Computed values

- Zr5CuPb3 (P63/mcm), ε_biax = -1% in the (0001) plane: EAM (force field) (remark: doubtful: it relaxed to a cell whose proportions differ from the given one's by over 8%) volume 26.0 Å³/atom